Computed values

1. In6AlBN2P6 (space group Imm2, No. 44): r2SCAN enthalpy of mixing ΔH_mix from the Amm2 end members In3AlNP3 and In3BNP3 3.609 meV/atom